formula  space group  case  theory  remark  result
orthorhombic NbMoTe4  Pmn2_1  -  r2SCAN+D4  -  bulk modulus 45 GPa
orthorhombic VNiB3  Cmcm  -  DFT (r2SCAN)  -  volume 7.8 Å³/atom
hexagonal Ba3PtTe5  P6_3/mcm  -  a learned potential, on a structure that the potential relaxed and DFT didn't  -  volume by a learned potential, on a structure that it relaxed and DFT didn't 32.71 Å³ per atom; formation energy by a learned potential, on a structure that it relaxed and DFT didn't -1.321 eV per atom; energy above rivals by a learned potential, on a structure that it relaxed and DFT didn't 213 meV per atom
PtZn3  I4/mmm  (213) surface  DFT (r2SCAN)  -  surface energy 1.29 J/m2
tetragonal Cu3AgBe4  P4/mmm  neutral point defect Vac_Cu  DFT (r2SCAN)  -  change of the net moment by a vacancy 0.00 μB
cubic Cs2NaInCl6  Fm-3m  (110)-oriented surface  r2SCAN+rVV10  -  surface energy 0.33 J/m2
cubic KBa12Sr3Ir8Ta8O48  F-43m  -  DFT (r2SCAN)  -  energy of formation -2.64 eV/atom
tetragonal TiTa2  P4_2/mnm  (210)-oriented surface  DFT (r2SCAN)  -  surface energy 2.50 J/m2
CoTe  P4/nmm  -  DFT-LDA  -  net moment 0.00 μB/atom
monoclinic HfZrO4  P2_1/c  -  DFT (r2SCAN)  -  bulk modulus 220 GPa
WMoB2  I41md  -  DFT (r2SCAN)  -  energy of formation -0.46 eV/atom
Zr3PS4  R-3m  -  DFT (r2SCAN)  -  bulk modulus 32 GPa
KHf3N4  R-3m  -  DFT (r2SCAN)  -  shear modulus 104 GPa; Young's modulus 257 GPa
orthorhombic RbMo2O4F5  Pnma  (001)-oriented surface  HSE06, as a correction to r2SCAN+rVV10  the crystal distorts in a learned potential  ionisation energy by HSE06 10.11 eV; electron affinity by HSE06 5.47 eV
rhombohedral Ca7Cd4Sb4Te5  R-3m  -  r2SCAN+rVV10  -  volume 30.4 Å³/atom
tetragonal LuCuHfS4  P4_122  -  DFT (r2SCAN)  -  volume 20.9 Å³/atom
hexagonal UCoGeH2  P6_3/mmc  (0001)-oriented surface  DFT (PBEsol)  -  surface energy 1.99 J/m2
Na4Zn3Se5  Pnma  -  hybrid DFT (HSE06)  -  calculated least direct gap 2.42 eV
monoclinic Sb4TeSe5  P2_1/c  -  r2SCAN+rVV10  -  density 5.80 g/cm³; energy above competing phases 14 meV/atom; cohesive energy 2.95 eV/atom
rhombohedral TiNb12Se25  R3m  -  r2SCAN+rVV10  the magnetic order is undecided  net moment 0.10 μB/atom
PaVO5  P21/c  neutral O vacancy, O-rich  DFT (r2SCAN)  -  defect formation energy 2.08 eV
orthorhombic NaNiBi  Pnma  -  DFT (r2SCAN)  -  bulk modulus 52 GPa
trigonal CsZr5N6  P-3m1  -  r2SCAN+rVV10  -  energy of formation -1.75 eV/atom
Ru3Pt2  R3m  (0001) surface  DFT (r2SCAN)  -  surface energy 1.24 J/m2